r2SCAN ΔSCF on r2SCAN+rVV10 geometries gives a C atom (in C13H17HfO; bonded to H, 2 C and Hf; one of 8 alike) of the adsorbed product of the step Si-H* + Hf(MeCp)2Me(OMe) → Si-Hf(MeCp)2(OMe)* + CH4 on (2×1)-reconstructed Si(100) surface with each dimer atom capped by one H (adsorbed at a surface density of 0.85 × 10¹⁴ per cm²) (remark: not checked against measurements; the product may have lower forms) a core-level C 1s binding-energy shift (relative to C bonded to H, 2 C and Hf in gaseous Hf(MeCp)2Me(OMe), 1.42, 1.42 and 2.50 Å from its heavy neighbours) of -0.25 eV, an initial-state part of the C 1s shift (relative to C bonded to H, 2 C and Hf in gaseous Hf(MeCp)2Me(OMe), 1.42, 1.42 and 2.50 Å from its heavy neighbours) of 1.06 eV and a final-state (screening) part of the C 1s shift (relative to C bonded to H, 2 C and Hf in gaseous Hf(MeCp)2Me(OMe), 1.42, 1.42 and 2.50 Å from its heavy neighbours) of -1.31 eV. HSE06 ΔSCF on r2SCAN+rVV10 geometries predicts that a C atom (bonded to 2 H, O and C) of intact adsorbed SiMe3(OEt) on amorphous Al2O3 with a surface OH density of 7.2 nm⁻² (adsorbed at a surface density of 0.90 × 10¹⁴ per cm²) (remark: not checked against measurements; one small patch, and a learned potential made the glass; the surface is metastable, as it has a lower form) has a core-level C 1s binding-energy shift (relative to C bonded to 2 H, O and C in gaseous SiMe3(OEt)) of 0.34 eV. PBEsol ΔSCF on r2SCAN+rVV10 geometries predicts that a C atom (in a molecule with no bond to the surface; bonded to 2 H, N and C; one of 2 alike) of intact adsorbed trimethyl(pyrrolidino)silane on hydroxylated α-cristobalite SiO2(101) (single silanols, 4.9 OH/nm²) (adsorbed at a surface density of 0.61 × 10¹⁴ per cm²) (remark: not checked against measurements) has a core-level C 1s binding-energy shift (relative to C bonded to 2 H, N and C in gaseous SiMe3(NC4H8)) of 0.16 eV. r2SCAN ΔSCF on r2SCAN+rVV10 geometries predicts that a C atom (in C5H5Ru; bonded to H, 2 C and Ru; one of 5 alike) of the adsorbed product of the step RuCp2 → Ru(C5H5)* + C5H5* on pristine Mo(110) (adsorbed at a surface density of 0.89 × 10¹⁴ per cm²) (remark: not checked against measurements; the product may have lower forms) has a C 1s core-level shift relative to C bonded to H, 2 C and Ru in gas-phase RuCp2 (adsorbate-free surface's work function added) of -1.00 eV, an initial-state part of the C 1s shift (relative to C bonded to H, 2 C and Ru in gaseous RuCp2, after adding the adsorbate-free surface's work function) of 1.07 eV and a final-state (screening) part of the C 1s shift (relative to C bonded to H, 2 C and Ru in gaseous RuCp2, after adding the adsorbate-free surface's work function) of -2.07 eV.